Calculated properties

formula  space group  system  expt.  functional  remark  result
MnIr8  I4/mmm  Ru substituting for Ir (next to 10 Ir and 2 Mn), 1 in 24  -  DFT-PBEsol  -  density of states N(E) averaged over approximately EF ± 0.4 eV 0.886 states/eV per atom; spin polarisation of the electronic states near the Fermi level 3.27 %; maximum atom-resolved spin moment 2.064 μB
BiCuSr  P4/nmm  -  -  r2SCAN+rVV10  doubtful: it includes the strain energy of another functional's geometry  formation energy -0.6 eV per atom
ordered InP₀.₁₂₅As₀.₇₅Sb₀.₁₂₅  Fmm2  Liᵢ×, 32 atoms per supercell  -  DFT-HSE06  -  calculated largest energy gap near the Fermi level 0.334 eV; calculated occupied-unoccupied gap 0.000 eV
BiInF6  R-3  -  -  BEEF-vdW  -  calculated Eg^dir 4.699 eV
InGaPAs  P-4m2  neutral As-on-P antisite (next to 4 Ga), 32-atom cell  -  HLE16  -  calculated largest energy gap near the Fermi level 0.781 eV; calculated occupied-unoccupied gap 0.781 eV
Sn₄Cu  P4/nbm  (100) surface plane, film thickness 12.6 Å  -  MS0  doubtful: the cells may differ in a second way, such as a distortion that only some of them made, so their differences needn't come from the stated change  workfunction 4.2 eV
HfSHBr  R3m  sheet, thickness 1 layer  -  MS1  doubtful  conduction band minimum below the vacuum level 4.1 eV
Pd₃BaGe  Imma  As(Ge), on 1 of 6 sublattice sites  -  DFT-PBEsol  -  density of states N(E) averaged over approximately EF ± 0.4 eV 0.411 states/eV per atom
Al₂Pt₃Nb  P4/mmm  (101) surface plane, film thickness 10.9 Å  -  HSEsol+SOC  -  calculated electronic band gap 0.0 eV
SbBO₃  P1̄  sheet, 4-layer  -  rev-vdW-DF2  -  ionization energy 5.9 eV
SnSrP₂O₈  P3̄  Cuᵢ×, 36 atoms per supercell  undoped SnSrP2O8 (phase not stated): optical gap = 3.76 eV (UV absorption edge, UV-Vis absorption)  DFT-HSE06  -  calculated largest energy gap near the Fermi level 3.177 eV; calculated occupied-unoccupied gap 0.000 eV
Al₄Mg₈Ca  C2/m  Oᵢ×, 26 atoms per supercell  -  DFT-HSE06  -  density of states N(E) averaged over approximately EF ± 0.4 eV 0.310 states/eV per atom